Calculated properties

the (22-43)[1-100] symmetric tilt grain boundary in hcp Zr; r2SCAN meta-GGA (remark: not checked against measurements); work of separation of the perfect crystal along the grain boundary planes: 3.71 J m-2